DFT results

Task: estimate the HSE06 ΔSCF on r2SCAN geometries result for the metal atom (of those within 4 Å) whose 1s level changes most at interstitial H (charge +1) in InGaZnO4 in a low-density amorphous state at 4.75 g/cm³ (remark: not checked against measurements; a learned potential made the glass; without the cell's charged background, about 0.2 eV higher per unit of positive charge; some sites include a lasting rearrangement of the glass).
Answer: Ga 2p XPS binding-energy shift from the element's average in the defect-free film (mean over 10 Ga-occupied sites) 0.30 eV, lowest Ga 2p binding energy shift among 10 Ga sites with respect to the Ga average in the defect-free film -0.30 eV, Ga 2p core-level shift (CLS) from the mean Ga 2p BE of the defect-free film, maximum across the 10 sites that are Ga 1.01 eV, In 3d XPS binding-energy shift from the element's average in the defect-free film (mean over 11 In-occupied sites) 0.37 eV, lowest In 3d binding energy shift among 11 In sites with respect to the In average in the defect-free film 0.03 eV and In 3d core-level shift (CLS) from the mean In 3d BE of the defect-free film, maximum across the 11 sites that are In 0.76 eV